La6As2SbBi3 [C2/m] by HSE06 → average DOS within approximately ±0.4 eV of the Fermi level 0.105 states/eV per atom
YFe4Ni8 [C2/m], neutral nickel vacancy defect (10-fold site), 26-atom host supercell by PBEsol (remark: doubtful: it relaxed to a cell whose proportions differ from the given one's by over 8%) → average DOS within approximately ±0.4 eV of the Fermi level 1.065 states/eV per atom, near-E_F spin polarization -45.74 %, net spin magnetisation per cell 26.48 μB, maximum spin magnetic moment on a single atom 2.449 μB
Sc6P2As3Sb [P-1] by PBEsol → average DOS within approximately ±0.4 eV of the Fermi level 0.180 states/eV per atom
Ba7Bi3O2 [I4/mmm], neutral Ba vacancy (site 2 of 3), 24-atom cell by PBEsol → average DOS within approximately ±0.4 eV of the Fermi level 0.092 states/eV per atom
Fe7Pt3Ni2 [P2/m], neutral oxygen interstitial, 24-atom host supercell by HSE06 → average DOS within approximately ±0.4 eV of the Fermi level 0.343 states/eV per atom, near-E_F spin polarization -47.68 %, net spin magnetisation per cell 49.45 μB, maximum spin magnetic moment on a single atom 3.328 μB
RuIr3Co3 [P6_3/m], neutral cobalt vacancy defect, 28-atom host supercell by PBEsol → average DOS within approximately ±0.4 eV of the Fermi level 1.349 states/eV per atom, near-E_F spin polarization 3.36 %, net spin magnetisation per cell 12.07 μB, maximum spin magnetic moment on a single atom 1.188 μB
NiTi [Pnma] by PBEsol → average DOS within approximately ±0.4 eV of the Fermi level 0.980 states/eV per atom
Ta4Ag7PdCu4 [I4mm] by PBEsol → average DOS within approximately ±0.4 eV of the Fermi level 0.508 states/eV per atom